* bare (110) surface of rutile TiO<sub>2</sub>, surface O atom (bonded to Ti, and to Mo of the adsorbate; 0.7 Å above the adsorbate-free surface's top heavy atom) beside reacted MoF6 (split into F4MoO (with O from the slab, on O and Ti) and 2 × F (on Ti)), adsorption density 0.87 nm⁻²: r2SCAN+rVV10 (remark: other products may be lower) internuclear distance of the oxygen-titanium bond 1.77 Å, O–Mo bond length to the adsorbate 1.92 Å
* 2H-MoS<sub>2</sub> [P6<sub>3</sub>/mmc], O<sub>S</sub>–Ti<sub>Mo</sub> complex, 2H, expt. lattice constants, q = -1, Cs defect symmetry: DFT-r2SCAN oxygen–titanium bond distance in the defect center 1.998 Å, total spin magnetic moment 1 μ_B